CH₃CH₂C on Ru(10-11); rev-vdW-DF2; nearest-neighbour C_ads–Ru_surf distance 2.12 Å; longest C–C bond in the adsorbed species 1.53 Å; maximum C–H bond distance in the adsorbate 1.11 Å